First-principles data

We ran DFT (r2SCAN) on Al$_2$WO$_6$ [No. 162] and found that its formation energy is -2.8 eV/atom.
We ran DFT (r2SCAN) on MgFe$_2$Ir$_4$Al [No. 123] and found that its formation energy is -0.5 eV/atom.
We ran DFT (r2SCAN) on BaFeGaO$_4$ [No. 36] and found that its formation energy is -2.3 eV/atom.
We ran r²SCAN+U on NiFe$_2$O$_4$ [No. 28] and found that its formation energy is -1.6 eV/atom. When NiFe2O4 (trevorite, Fd-3m) is measured, the formation enthalpy is -1.599 eV/atom.
We ran r²SCAN+rVV10 on Cu$_2$Se$_3$ [No. 156] and found that its formation energy is -0.1 eV/atom.
When Cu$_5$AgP$_2$ [No. 129] is calculated with r²SCAN+rVV10, the formation energy is -0.1 eV/atom.
When MnFeSn [No. 63] is calculated with DFT (r2SCAN), the formation energy is 0.1 eV/atom.
We ran DFT (r2SCAN) on MnPdAl [No. 194] and found that its formation energy is -0.6 eV/atom.
We ran DFT (r2SCAN) on CaAuSF [Cmme] and found that its formation energy is -2.2 eV/atom.
We ran DFT (r2SCAN) on Ti3Nb2Mn6Sn [P-3m1] and found that its formation energy is -0.1 eV/atom.
We ran DFT (r2SCAN) on CaBi2SiO6 [P1] and found that its formation energy is -2.3 eV/atom.
When Li3Mn4CuP4 [P-42m] is calculated with DFT (r2SCAN), the formation energy is -0.7 eV/atom.